DFT results

With r2SCAN, we obtain for Tl₃HCl₄ [Pmn2₁] a calculated bandgap energy of 3.5 eV.
With r2SCAN, we obtain for vanadium nitride (V₁₆N) [P4/mmm] (without spin polarization) a calculated bandgap energy of 0.0 eV.
With r2SCAN+rVV10, we obtain for magnesium silicide (Mg₉Si₅) [P6₃/m] a calculated bandgap energy of 0.0 eV.
With r2SCAN, we obtain for Lu2RuSn2 [C2/m] a calculated bandgap energy of 0.0 eV.